(0 0 1) LuWO4Cl surface (P-1), top layer O, then W / r²SCAN / tensile surface stress averaged over directions 0.8 N/m
La2RuPd3Ge4 (P-4m2), (112) surface, ending in PdGe over La2RuPdGe2 / r²SCAN / tensile surface stress averaged over directions 1.6 N/m
(10-10) Ni2In-type BaH2 surface, top layer a half-occupied layer of H, then BaH / r²SCAN / tensile surface stress averaged over directions -0.2 N/m
DyRhIn5 (P4/mmm), (100) surface, ending in half a plane of In over DyRhIn2 / r²SCAN / tensile surface stress averaged over directions 1.8 N/m
(0 1 0) SrRh2O4 surface (Pmmn), top layer a half-occupied layer of Sr, then 2 O / r²SCAN / tensile surface stress averaged over directions 0.0 N/m
Y6P2TeSe3 (C2/m), (11-2) surface, ending in Y6P2TeSe3 over Y6P2TeSe3 / r²SCAN / tensile surface stress averaged over directions 1.5 N/m
D022 VPd3 (I4/mmm), (101) surface, ending in half a plane of Pd over Pd and V / r²SCAN / tensile surface stress averaged over directions 2.2 N/m
Sc2Te3 (P21/m), (10-1) surface, ending in Te over Te and Sc / r²SCAN+rVV10 / tensile surface stress averaged over directions 0.4 N/m
(1 1 0) Ru4Al3B2 surface (P4/mmm), top layer B, then RuAl2 / r²SCAN / tensile surface stress averaged over directions 3.8 N/m
(1 3 0) Zr4GaN2 surface (Cmcm), top layer Ga, then Zr / r²SCAN / tensile surface stress averaged over directions 2.6 N/m
CaAl2O4 (P21/m), (001) surface, ending in Ca over 2 O / r²SCAN / tensile surface stress averaged over directions 0.2 N/m
(1 0 1) Ce3Ni2B2N3 surface (I4/mmm), top layer a half-occupied layer of N, then Ce and Ni / r²SCAN / tensile surface stress averaged over directions -0.2 N/m
(2 0 -1) Y3CoSi3 surface (C2/m), top layer Y, then Y and YSi / r²SCAN / tensile surface stress averaged over directions 1.1 N/m
(1 0 1) Pd5TlAs surface (P4/mmm), top layer a half-occupied layer of Pd, then Pd and Pd / r²SCAN / tensile surface stress averaged over directions 0.5 N/m
(1 0 0) WN2 surface (Fd-3m), top layer a half-occupied layer of N, then W / r²SCAN / tensile surface stress averaged over directions 0.7 N/m
V2GaC (P63/mmc), (10-11) surface, ending in half a plane of C over Ga / r²SCAN / tensile surface stress averaged over directions 1.5 N/m